{"formula": "Mg at the Σ7(321)[-111] symmetric tilt GB in fcc Ir", "case": "1.21 solute atoms per nm²", "xc": "DFT-r2SCAN", "remark": "this method missed its lab check", "impurity segregation energy at its preferred segregation site, relative to its preferred site in bulk iridium (negative if bound) [eV]": -0.17}